Calculated properties

RPBE//rev-vdW-DF2 gives the surface step Al(C2H5)F* → AlF* + C2H5* on Al-terminated ZrAl3(110) with the D0₂₃ structure (remark: this method puts whole depositions too far uphill) a ΔrE for separately adsorbed species of 0.45 eV.
optB88-vdW//rev-vdW-DF2 gives the reaction HI* → H* + I* on Rh(111) precovered with 1.9 (MeCp) per nm² (1.57 nm² cell) (remark: the same calculation in rev-vdW-DF2 missed its lab check on clean surfaces' barriers; any barrier to entering the layer is left out; the saddle is mainly another motion than the bond's breaking) a saddle-point energy with respect to the gaseous reactant of -0.62 eV.
rev-vdW-DF2 gives the band of the Hf-O stretch of O bonded to two Hf and Ru (mixed with the skeletal bend at Hf bonded to six O; one mode per cell) at the reacting site after the step O-H* + Ru(EtCp)(dmpd) → O-Ru(EtCp)* + Hdmpd (dmpd = 2,4-dimethylpentadienyl) on hydroxylated m-HfO2(-111) with 2.3 terminal and 2.3 bridging OH groups per nm² (1.3 nm² cell) (remark: the product may have lower forms) an average interatomic distance in the bonds that stretch of 2.006 Å.
r2SCAN with semicore states predicts that an O atom (bonded to 4 In at 2.05 to 2.28 Å) in amorphous In2O3 (defect-free, quenched sample 5) (remark: such values missed their lab check; a learned potential made the glass) has a ¹⁷O NMR quadrupolar coupling parameter C_Q of 2.60 MHz.
r2SCAN+rVV10 gives SiHCl3 on a chlorinated rutile TiO2(110) slab with 2.6 terminal and 2.6 bridging Cl per square nanometre (coverage 0.87 per nm², intact) (remark: not checked against measurements; depends on the slab's thickness) a ΔE_ads (negative means binding) of -0.65 eV.
r2SCAN meta-GGA gives Be(Ga) in zinc-blende GaP (charge -1) an avg. Bader charge (4 P sites, 2.2 Å from defect center) of -1.02 e and an avg. Bader charge (12 Ga sites, 3.8 Å from defect center) of 0.79 e.
LAK on r2SCAN geometries gives In2O3 (cubic, Ia-3) with 4.17% I occupancy of the O sublattice (1.9×10²¹ cm⁻³) (periodic array of neutral dopants, at the undoped r2SCAN lattice, no spin-orbit coupling) (remark: not checked against measurements) an εF − εc for the undoped host with a jellium background at matched electron concentration of 1.660 eV.
r2SCAN meta-GGA predicts that vacancy-assisted Ag migration in Ni2Al3 [P-3m1] (on Ni's site, paired with a vacancy of Ni, rich limits set by the pure elements or spontaneous vacancies, ignoring other compounds) (remark: this method missed its lab check; the whole cell distorts, so it may depend on the cell's size; an upper bound; diffusion in real samples may be far faster) has an activation energy of diffusion with equilibrium vacancies, Ni-rich of 4.85 eV and an activation energy of diffusion with equilibrium vacancies, Al-rich of 3.25 eV.
rev-vdW-DF2 gives the band of the antisymmetric N-C stretch of CH3 bonded to N (the highest in wavenumber of 3 such; one mode per cell) at the reacting site after the step Ti(NMe2)4 → Ti(NMe2)3* + NMe2* on bare Ru(0001) (1.0 nm² cell) (remark: such values missed their lab check in r2SCAN+rVV10; the product may have lower forms) a harmonic frequency of 1144 cm⁻¹.
GGA-PBEsol predicts that the band of the antisymmetric Si-O stretch of O bonded to two Si (one mode per cell) at the reacting site after the step O-H* + SiMe3(OEt) → O-SiMe2(OEt)* + CH4 on amorphous SiO2 with 4.1 OH per nm² (1.5 nm² cell) (remark: one small patch, and a learned potential made the glass; the product may have lower forms) has an average interatomic distance in the bonds that stretch of 1.629 Å.
PBEsol on HSE06 geometries predicts that an O vacancy (charge +2; 6.2 Å into the amorphous SiO2 from the interface; nearest its centre are Si at 2.1 Å, O at 2.3 Å and O at 2.5 Å) in a stack of monoclinic HfO2(001) on amorphous SiO2 (remark: atoms' shifts narrowly missed their lab check; one small model of the interface; includes a wider rearrangement of the stack; atoms move off their sites) has a defect-induced initial-state O 1s CLS of a single atom at 3.6 Å from the centre of the defect of 0.55 eV, a defect-induced O 1s core-level binding energy shift (initial-state approximation, mean of 2 atoms at 3.8 Å from the defect centre) of 0.45 eV, a defect-induced initial-state Si 2p CLS of a single atom at 3.9 Å from the centre of the defect of 0.17 eV and a defect-induced initial-state O 1s CLS of a single atom at 3.9 Å from the centre of the defect of 0.29 eV.
r2SCAN meta-GGA predicts that a near-interfacial Si DB (back bonds to 2 O and 1 Si) in the SiO2/Si0.75Ge0.25(110) structure with Si0.75Ge0.25 constrained in-plane to the Si lattice (1.4 Å into the amorphous SiO2 from interface 1, total charge -1, reaction: Si-H → bare Si + H in a nearby bond) (remark: one path at one site in one model; the bonds that change differ from those named; the top is that of another move than the named bonds'; a higher saddle may be missing; more than one step, with one saddle converged; only H's modes are counted, with one too many at the saddle; the same calculation in HSE06 missed its lab check) has a zero-point energy contribution to the forward reaction barrier for hydrogen (¹H) of -0.030 eV, a ZPE correction to the forward barrier (D) of -0.021 eV, a ΔE_ZPE,rev (H) of -0.008 eV, a zero-point vibrational energy correction to the reverse activation barrier, deuterium isotope of -0.006 eV, a ZPE correction to the reaction energy (H) of -0.022 eV and a zero-point vibrational energy (ZPVE) correction to the energy of reaction, deuterium case of -0.015 eV.
GGA-PBEsol predicts that the band of the bend of SiH bonded to Ge and two Si (2 modes per cell) beside the reacting site before the step SiH2Cl2(g) → SiH2Cl* + Cl* (at two bonded surface atoms (bare Ge and bare Ge)) on Si(110) slab with H atoms on the remaining surface sites (1.3 nm² cell) has an intensity-weighted average harmonic wavenumber of 578 cm⁻¹.
r2SCAN+rVV10 gives polar orthorhombic (Pca21) ZrO2 with Y on 12.5% of the cation sites and compensating vacancies on 3.12% of the O sites (clamped to the polar phase's (001) plane at +2% biaxial strain, in its own lowest orientation, one quasi-random Zr28Y4O62 cell) a volume/cation of 35.35 Å³ and a σin-plane, mean (+ tensile, − compressive) of 4.9 GPa.
r2SCAN+rVV10 on rev-vdW-DF2 geometries predicts that an ordered monolayer of the alcohol C10H5F17O (R-OH → RO* + H*, R = 1H,1H,2H,2H-perfluorodecyl, H* on a surface anion) on bare rutile SnO2(110) (3.11 molecules per nm², 2 per cell) (remark: not checked against measurements; sensitive to the slab's thickness) has a grafting energy per molecule from the vapour onto the ungrafted surface (favourable when negative) of -2.73 eV.
rev-vdW-DF2//r2SCAN+rVV10 gives the reaction 1/2 O2(g) → O(surface) on H-passivated Ge(110), one H per top Ge, with 8.8 nm⁻² O added by adsorption (1.36 nm² cell) (remark: r2SCAN+rVV10 missed its lab check on metals) a cumulative average reaction energy up to this coverage, starting from zero of -2.72 eV and a mean reaction energy between 4.4 nm⁻² and this coverage of -2.69 eV.